Calculated properties

compound	method	remark	reaction energy at infinite separation of the adsorbed species [eV]
reaction of Ru(OH)* with H* forming Ru* and H2O* on Ru(0001)	optB88-vdW//rev-vdW-DF2	this method puts whole depositions too far uphill	0.82
cyclo[C(CHCH)CHCHCHCHCH]_ads → cyclo[C(CHC)CHCHCHCHCH]_ads + H_ads at the molybdenum (111) surface	optB88-vdW//rev-vdW-DF2	not checked against measurements	-0.59